Computed values

crystal, system, functional, remark, result
amorphous InGaZnO_x (In/Ga/Zn molar ratio 1/4/1), "O atom (bonded to 2 In and 2 Ga; 3.54 Å from the defect) at an O vacancy (charge +2; the missing O was bonded to 3 Ga; nearest metals Ga at 2.4 Å, Ga at 2.8 Å, Ga at 2.9 Å, Ga at 3.2 Å and Ga at 3.3 Å)", HSE06 on r²SCAN geometries, such values missed their lab check; a learned potential made the glass; includes a lasting rearrangement of the glass, ¹⁷O QCC (C_Q) 3.54 MHz
amorphous indium-gallium oxide (3:1 In:Ga), "O atom (bonded to 3 In and 1 Ga; 3.71 Å from the defect) (the lower in coupling of 2 such) at interstitial H (charge -1; as a hydroxyl; nearest metals Ga at 2.3 Å, In at 2.6 Å, In at 2.8 Å, Ga at 3.0 Å and In at 3.3 Å)", HSE06 on r²SCAN geometries, "such values missed their lab check; a learned potential made the glass; the structure isn't a minimum in HSE06; it may ionize in a larger cell; metals trap two of the electrons, and in HSE06 such forms are almost never as stable as charge +1; includes a lasting rearrangement of the glass", ¹⁷O QCC (C_Q) -1.62 MHz
amorphous indium-gallium oxide (1:2 In:Ga), "O atom (bonded to 1 In and 3 Ga at 1.90 to 2.24 Å), pristine, quenched model 3", r²SCAN with semicore states, such values missed their lab check; a learned potential made the glass, ¹⁷O QCC (C_Q) 1.61 MHz
amorphous gallium-zinc oxide (5:1 Ga:Zn), "O atom (bonded to 2 Ga and 1 Zn; 3.57 Å from the defect) at interstitial H (charge -1; as a hydroxyl; nearest metals Ga at 2.3 Å, Ga at 2.4 Å, Ga at 2.4 Å, Zn at 2.7 Å and Ga at 3.1 Å)", r²SCAN, such values missed their lab check; a learned potential made the glass; metals trap two of the electrons; includes a lasting rearrangement of the glass, ¹⁷O QCC (C_Q) 6.17 MHz; electric field gradient asymmetry parameter 0.21
amorphous indium-gallium oxide (1:1 In:Ga), "O atom (bonded to 3 Ga; 2.68 Å from the defect) at an O vacancy holding one H (charge +1; as H on metal; the missing O was bonded to 1 In and 2 Ga; nearest metals Ga at 1.9 Å, Ga at 1.9 Å, In at 2.4 Å, In at 3.4 Å and Ga at 3.5 Å)", LAK on r²SCAN geometries, such values missed their lab check; a learned potential made the glass, ¹⁷O QCC (C_Q) 5.54 MHz
amorphous indium-gallium oxide (2:1 In:Ga), "O atom (bonded to 3 In; 3.80 Å from the defect) at an O vacancy holding two H (charge 0; as two H on metals; the missing O was bonded to 2 In and 1 Ga; nearest metals Ga at 1.9 Å, In at 2.0 Å, In at 2.1 Å, In at 3.4 Å and In at 3.8 Å)", HSE06 on r²SCAN geometries, such values missed their lab check; a learned potential made the glass; the structure isn't a minimum in HSE06; includes a lasting rearrangement of the glass, ¹⁷O QCC (C_Q) 5.77 MHz
amorphous indium-gallium oxide (1:5 In:Ga), "O atom (bonded to 3 Ga; 2.98 Å from the defect) at an O vacancy holding one H (charge -1; as H on metal; the missing O was bonded to 1 In and 2 Ga; nearest metals Ga at 1.6 Å, Ga at 2.0 Å, In at 2.2 Å, Ga at 3.3 Å and Ga at 3.3 Å)", HSE06 on r²SCAN geometries, "such values missed their lab check; a learned potential made the glass; metals trap two of the electrons, and in HSE06 such forms are almost never as stable as charge +1", ¹⁷O QCC (C_Q) 5.12 MHz
amorphous gallium-zinc oxide (1:1 Ga:Zn), "O atom (bonded to 2 Ga and 1 Zn at 1.83 to 1.99 Å), pristine, quenched model 6", LAK on r²SCAN geometries, such values missed their lab check; a learned potential made the glass, ¹⁷O QCC (C_Q) 5.62 MHz
amorphous gallium-zinc oxide (2:1 Ga:Zn), "O atom (bonded to 3 Ga and 1 Zn; 2.76 Å from the defect) at interstitial H (charge +1; as a hydroxyl; nearest metals Ga at 2.4 Å, Ga at 2.5 Å, Zn at 2.5 Å, Ga at 2.6 Å and Ga at 3.4 Å)", HSE06 on r²SCAN geometries, such values missed their lab check; a learned potential made the glass; includes a lasting rearrangement of the glass, ¹⁷O QCC (C_Q) -2.08 MHz
amorphous InGaZnO_x (In/Ga/Zn molar ratio 3/2/1), "O atom (bonded to 2 In, 1 Ga and 1 Zn at 1.83 to 2.37 Å), pristine, quenched model 8", r²SCAN with semicore states, such values missed their lab check; a learned potential made the glass, ¹⁷O QCC (C_Q) 3.52 MHz
amorphous InGaZnO_x (In/Ga/Zn molar ratio 2/3/1), "O atom (bonded to 1 In and 2 Ga; 3.48 Å from the defect) at interstitial H (charge +1; as a hydroxyl; nearest metals In at 2.5 Å, In at 2.6 Å, In at 2.8 Å, In at 2.9 Å and Ga at 3.1 Å)", r²SCAN, such values missed their lab check; a learned potential made the glass, ¹⁷O QCC (C_Q) 5.44 MHz; electric field gradient asymmetry parameter 0.03
amorphous In-Ga-Zn oxide (In:Ga:Zn = 1:2:1), "O atom (neighbours Ga at 1.82 Å (which has 3 O), Ga at 1.87 Å (4 O), In at 2.38 Å (5 O); 2.36 Å from the defect) at an O vacancy holding one H (charge +1; as H on metal; the missing O was bonded to 1 In and 2 Ga; nearest metals Ga at 1.9 Å, In at 2.1 Å, Ga at 2.4 Å, Zn at 2.8 Å and In at 3.6 Å)", LAK on r²SCAN geometries, such values missed their lab check; a learned potential made the glass, ¹⁷O QCC (C_Q) 6.35 MHz; electric field gradient asymmetry parameter 0.27
amorphous indium-zinc oxide (5:1 In:Zn), "O atom (bonded to 3 In; 2.82 Å from the defect) at an O vacancy (charge +2; the missing O was bonded to 4 In; nearest metals In at 2.4 Å, In at 2.4 Å, In at 2.5 Å, In at 2.6 Å and Zn at 3.7 Å)", LAK on r²SCAN geometries, such values missed their lab check; a learned potential made the glass, ¹⁷O QCC (C_Q) 3.86 MHz
amorphous indium-zinc oxide (1:5 In:Zn), "O atom (bonded to 4 Zn; 3.46 Å from the defect) at interstitial H (charge -1; as H on metal; nearest metals Zn at 1.7 Å, Zn at 1.7 Å, Zn at 1.9 Å, Zn at 3.1 Å and Zn at 3.2 Å)", LAK on r²SCAN geometries, "such values missed their lab check; a learned potential made the glass; usually not the lowest form at this charge; the sign means little, as η is near 1", ¹⁷O QCC (C_Q) -2.08 MHz
amorphous InGaZnO_x (In/Ga/Zn molar ratio 4/1/1), "O atom (bonded to 2 In and 1 Zn; 3.80 Å from the defect) at an O vacancy holding two H (charge +2; as one H on metal and a hydroxyl; the missing O was bonded to 4 In; nearest metals In at 2.1 Å, In at 2.3 Å, In at 2.5 Å, In at 2.6 Å and Ga at 3.3 Å)", LAK on r²SCAN geometries, such values missed their lab check; a learned potential made the glass, ¹⁷O QCC (C_Q) 3.62 MHz
amorphous form of Ga2O3, "O atom (bonded to 3 Ga; 3.32 Å from the defect) at an O vacancy with one H 3.0 Å away (charge -1; as H on metal; the missing O was bonded to 3 Ga; the metals nearest to the vacant site are Ga at 1.5 Å, Ga at 1.8 Å, Ga at 2.3 Å, Ga at 3.2 Å and Ga at 3.5 Å)", r²SCAN, such values missed their lab check; a learned potential made the glass; metals trap two of the electrons, ¹⁷O QCC (C_Q) 5.35 MHz; electric field gradient asymmetry parameter 0.05